First-principles data

Formula, Space group, Functional, Result
MnIr8, I4/mmm, PBEsol, second-order elastic constant C13 237.3 GPa; second-order elastic constant C33 588.6 GPa; second-order elastic constant C44 277.7 GPa; largest single-site spin moment (m_max) 2.108 Bohr magnetons; VRH Poisson's ratio 0.232; polycrystalline P-wave velocity 5.585 km s⁻¹
Cd6BeS7, R3m, r²SCAN, "second-order elastic constant C13 46.82 GPa; second-order elastic constant C33 115.0 GPa; second-order elastic constant C44 15.01 GPa; VRH Poisson's ratio 0.410; polycrystalline P-wave velocity 4.167 km s⁻¹; speed of sound (shear waves, polycrystal) 1.630 km s⁻¹"
IrCuAl2, P-6m2, PBEsol, second-order elastic constant C13 118.1 GPa; second-order elastic constant C33 301.0 GPa; second-order elastic constant C44 67.50 GPa; direction-averaged Drude plasma frequency 6.569 eV; intraband plasma energy for polarisation parallel to the basal plane 5.738 eV; Drude ħω_p (c-axis component) 7.976 eV
Rb3Ag3Sb2, R-3m, PBEsol, "second-order elastic constant C13 12.95 GPa; second-order elastic constant C33 37.03 GPa; second-order elastic constant C44 10.42 GPa; VRH Poisson's ratio 0.303; polycrystalline P-wave velocity 2.464 km s⁻¹; speed of sound (shear waves, polycrystal) 1.309 km s⁻¹"
Al7As2Sb5, R3m, PBEsol, second-order elastic constant C13 31.37 GPa; second-order elastic constant C33 112.4 GPa; second-order elastic constant C44 27.36 GPa; VRH Poisson's ratio 0.271; HV (empirical estimate) 4.676 GPa; polycrystalline P-wave velocity 4.897 km s⁻¹
HfPd2Au, I4/mmm, PBEsol, "second-order elastic constant C13 153.2 GPa; second-order elastic constant C33 285.0 GPa; second-order elastic constant C44 99.63 GPa; VRH Poisson's ratio 0.319; polycrystalline P-wave velocity 4.484 km s⁻¹; speed of sound (shear waves, polycrystal) 2.310 km s⁻¹"
CuSc2O, R3m, PBEsol, "second-order elastic constant C13 82.96 GPa; second-order elastic constant C33 194.5 GPa; second-order elastic constant C44 40.96 GPa; VRH Poisson's ratio 0.329; polycrystalline P-wave velocity 5.995 km s⁻¹; speed of sound (shear waves, polycrystal) 3.027 km s⁻¹"
Y2SbTe, R3m, PBEsol, second-order elastic constant C13 49.13 GPa; second-order elastic constant C33 115.9 GPa; second-order elastic constant C44 51.31 GPa; direction-averaged Drude plasma frequency 2.975 eV; intraband plasma energy for polarisation parallel to the basal plane 3.363 eV; Drude ħω_p (c-axis component) 1.986 eV
NaLi2BiBr6, R3, PBEsol, "second-order elastic constant C13 13.98 GPa; second-order elastic constant C33 30.82 GPa; second-order elastic constant C44 8.88 GPa; VRH Poisson's ratio 0.314; polycrystalline P-wave velocity 2.713 km s⁻¹; speed of sound (shear waves, polycrystal) 1.413 km s⁻¹"
YNiGe2, R-3m, PBEsol, second-order elastic constant C13 72.54 GPa; second-order elastic constant C33 145.4 GPa; second-order elastic constant C44 68.50 GPa; direction-averaged Drude plasma frequency 4.353 eV; intraband plasma energy for polarisation parallel to the basal plane 4.304 eV; Drude ħω_p (c-axis component) 4.448 eV
CsRbGeBr2Cl2, I4mm, PBEsol, "second-order elastic constant C13 10.14 GPa; second-order elastic constant C33 39.72 GPa; second-order elastic constant C44 3.80 GPa; VRH Poisson's ratio 0.328; polycrystalline P-wave velocity 2.883 km s⁻¹; speed of sound (shear waves, polycrystal) 1.459 km s⁻¹"
LuScV2O8, I-4m2, HISS, "second-order elastic constant C13 105.3 GPa; second-order elastic constant C33 347.4 GPa; second-order elastic constant C44 46.70 GPa; VRH Poisson's ratio 0.336; polycrystalline P-wave velocity 6.842 km s⁻¹; speed of sound (shear waves, polycrystal) 3.399 km s⁻¹"